Crystal	Symmetry	Case	Functional	Remark	Result
intermetallic ZrPtSn	F-43m, No. 216	elements: metals	r2SCAN	-	formation energy of the most stable exchange antisite pair 4.32 eV
γ-Ca2GeO4	-	metal: Mg, role: anode	HSE06	-	average voltage vs. Mg down to 0.05 V 0.76 V; specific capacity Q for Mg at potentials ≥ 0.05 V 989 mAh/g; ΔV/V_0 after Mg uptake to a lower cutoff of 0.05 V 51 %
Mg2CdS3 (magnesium cadmium sulfide)	Fdd2, No. 43	-	r2SCAN+rVV10	-	cell volume per atom 23.3 Å3/atom
AgAlSnTe4	I-4	-	r2SCAN+rVV10	-	net spin moment 0.00 μB per atom
alpha-Eu2Mo3O12	-	-	r2SCAN	the magnetic order is undecided	net spin moment 0.71 μB per atom
B6 Bi4 O15	C2/c, No. 15	-	HSE06	-	calculated smallest direct gap 4.66 eV; calculated E_g (with SOC) 4.02 eV
intermetallic Ni6Pt5	P1, No. 1	without spin polarization	r2SCAN	-	calculated VBM–CBM gap 0.00 eV
intermetallic Li2La2Co15	R-3m, No. 166	-	r2SCAN	-	largest atom-resolved magnetic moment 1.90 Bohr magnetons; volume magnetization μ_0M 1.12 T; Fermi-level spin polarization magnitude 62 %; min(E_non-FM) − E_FM 155 meV per magnetic atom
intermetallic Co3Ni7	C2/m, No. 12	(11-2) facet	r2SCAN	on (11−2), with the saddle 0.21 eV below the gas	H2 dissociation barrier starting from the gas-phase molecule at the r2SCAN level 0 eV
Be8 P16 Si4 Sn3 W1	I-4, No. 82	-	HSE06	-	calculated VBM–CBM gap 1.01 eV
Ba3SiO	Pnma	-	r2SCAN	-	density ρ 4.90 g/cm3; ΔE vs. competing phases -28 meV atom⁻¹; atomization energy per atom 4.13 eV/atom
HfCu2P2 (hafnium copper phosphide)	P-3m1, No. 164	-	r2SCAN	-	bulk modulus 140 GPa
In5 Sb3 Sn1 Te1	P1, No. 1	-	r2SCAN+rVV10	-	bulk modulus 43 GPa
Ba3Cr2S6	R-3c	-	HSE06	-	net spin moment 0.00 μB per atom
intermetallic TiCuAl	Amm2, No. 38	-	r2SCAN	-	density ρ 5.28 g/cm3; ΔE vs. competing phases 35 meV atom⁻¹; atomization energy per atom 4.42 eV/atom; density of states at the Fermi level 0.42 per eV per atom
Ga2 P4 Si1 Zn1	I-42m, No. 121	-	r2SCAN	-	net spin moment 0.00 μB per atom
Ag3Zr2F14 (silver zirconium fluoride)	P-1, No. 2	-	r2SCAN	-	density ρ 4.53 g/cm3; ΔE vs. competing phases 25 meV atom⁻¹; atomization energy per atom 4.43 eV/atom
YCu2O4 (yttrium copper oxide)	C2/c, No. 15	-	r2SCAN	-	largest atom-resolved magnetic moment 0.57 Bohr magnetons; volume magnetization μ_0M 0.00 T; min(E_non-FM) − E_FM -4 meV per magnetic atom
Hf3ZrO (hafnium zirconium oxide)	C2/m, No. 12	-	r2SCAN	-	ΔH_f -1.18 eV/atom
Rh2Cd2B	Cmcm	-	HSE06	-	calculated VBM–CBM gap 0.00 eV
TaMo4Si3 (tantalum molybdenum silicide)	I4/mcm, No. 140	(211) facet	r2SCAN	-	γ_surf 2.36 J/m2
Tl2S3 (thallium sulfide)	P6_1, No. 169	-	r2SCAN	-	density ρ 5.93 g/cm3; ΔE vs. competing phases 126 meV atom⁻¹; atomization energy per atom 2.74 eV/atom
InSnBr3 (indium tin bromide)	R3c, No. 161	-	r2SCAN	-	density ρ 4.18 g/cm3; ΔE vs. competing phases 35 meV atom⁻¹; atomization energy per atom 2.71 eV/atom
Mn3WO6	R3	-	r2SCAN+U+rVV10	-	ΔH_f -2.14 eV/atom